Computed values

formula & symmetry & theory & result & experiment \\
\hline
Ca₅Pt₂Al intermetallic & I4/mcm & r²SCAN & density 4.98 g/cm³; energy above competing phases 188 meV/atom; cohesive energy 3.70 eV/atom; states at Fermi level 0.64 per eV per atom & - \\
barium chromium vanadium fluoride (BaCrVF₇) & C2 & r²SCAN & density 4.69 g/cm³; cohesive energy 5.09 eV/atom & - \\
Ta5Pt6Sn6 & Cm & PBE & density 12.55 g/cm³; energy above competing phases 42 meV/atom; cohesive energy 5.91 eV/atom; states at Fermi level 0.54 per eV per atom & - \\
barium neodymium vanadium oxide (BaNdV₂O₆) & P4/mmm & PBE & density 6.62 g/cm³; energy above competing phases 41 meV/atom; states at Fermi level 0.33 per eV per atom & - \\
cobalt tungsten iodide (CoWI₅) & Ama2 & r2SCAN+U+rVV10 & density 5.31 g/cm³; energy above competing phases 45 meV/atom & - \\
La₂Ag₂O₂Br₅ & C2/m & r²SCAN & density 5.67 g/cm³; energy above competing phases 26 meV/atom; cohesive energy 4.31 eV/atom & - \\
Ga2ZrF6 & Pnnm & PBE & density 2.58 g/cm³; energy above competing phases 25 meV/atom; cohesive energy 4.84 eV/atom & - \\
2H-CuFeO₂ & - & r2SCAN+U & density 5.50 g/cm³; energy above competing phases 10 meV/atom & CuFeO2 (delafossite, R-3m): density 5.41 g/cm³ (natural mineral) \\
PaSiO₄ & I4₁/amd & r²SCAN & density 6.84 g/cm³; energy above competing phases 13 meV/atom; cohesive energy 7.15 eV/atom & - \\
As₄TeSe₅ & P-1 & r2SCAN+rVV10 & density 5.07 g/cm³; energy above competing phases -1 meV/atom; cohesive energy 2.94 eV/atom & - \\
ScTa₄WPt₂ intermetallic & P-4m2 & PBE & density 16.05 g/cm³; energy above competing phases 165 meV/atom; cohesive energy 7.38 eV/atom; states at Fermi level 0.54 per eV per atom & - \\
PH₂Cl & Pnma & r2SCAN+rVV10 & density 1.72 g/cm³; energy above competing phases 101 meV/atom; cohesive energy 2.67 eV/atom & - \\
barium chromium antimonide (BaCrSb) & P4/nmm & r2SCAN+rVV10 & density 5.73 g/cm³; cohesive energy 3.63 eV/atom; states at Fermi level 0.037 per eV per atom & - \\
sodium dysprosium sulfide (NaDyS₂) & R-3m & rev-vdW-DF2 & density 4.64 g/cm³; energy above competing phases -118 meV/atom & - \\
Lu₃MoO₆(BO₃) & P6₃ & r²SCAN & density 7.99 g/cm³; energy above competing phases 27 meV/atom; cohesive energy 6.80 eV/atom & - \\
tungsten beryllium boride (WBeB) & P4/nmm & r²SCAN & density 11.95 g/cm³; energy above competing phases 32 meV/atom; cohesive energy 6.30 eV/atom; states at Fermi level 0.25 per eV per atom & - \\